InZr₂Mg(100) slab [I4/mmm, no. 139], 10.9 Å film by hybrid DFT (HSE06) → work function 3.86 eV
Sc3GaO [P63/mmc], In substituting for Ga, 1 in 6 by DFT (r2SCAN) → substitution energy 0.15 eV
Co₂Rh₃Ru(11-20) slab [P3m1, no. 156], 6.6 Å film by DFT-PBEsol → surface energy 2.95 J/m²
V₃Ag₂S₆Te [P-62m, no. 189], substitutional N on the S site (N_S) (4-fold site), 5.56% N by PBEsol+DMFT → largest lasting moment of a d shell in the paramagnet 0.335 μB, largest instantaneous moment of a d shell 1.851 μB
1T-PtTe₂, substitutional Sn on the Te site (Sn_Te), 1 in 18 by HISS → density of states within about 0.4 eV of the Fermi level 0.191 states/eV per atom
Ni₁₂Hf₂P₇ [P-6, no. 174], substitutional W on the Hf site (W_Hf) (18-fold site), 1 in 4 by N12 → density of states within about 0.4 eV of the Fermi level 0.447 states/eV per atom
Bi₂Sc₂Sb₂Te₉, neutral antisite Sb on the Te sublattice (Sb_Te) (site 8 of 9) in a sheet, 30-atom cell, from the pure elements by DFT (r2SCAN) → formation energy 1.05 eV
V₂NaScO₇ [C2, no. 5] by DFT (r2SCAN) → volume 13.6 Å³ per atom
Al₃Co₂Ti₃ [P-62m, no. 189], neutral Ti vacancy (V_Ti), 24-atom cell by vdW-DF2 → density of states within about 0.4 eV of the Fermi level 0.739 states/eV per atom
ScO2 [C2/m], As substituting for O (next to 4 Sc), 1 in 16 by hybrid DFT (HSE06) → calculated widest gap near the Fermi level 1.831 eV, calculated gap between filled and empty levels 1.831 eV, net spin moment of the cell 1 μB, largest spin moment on one atom 0.172 μB
ZnRh₄Zr₂Sc(11-20) slab [R-3m, no. 166], 4.5 Å film by hybrid DFT (HSE06) → work function 3.94 eV
Zr2Te3Se [Cm] by DFT-PBEsol → bulk modulus 74 GPa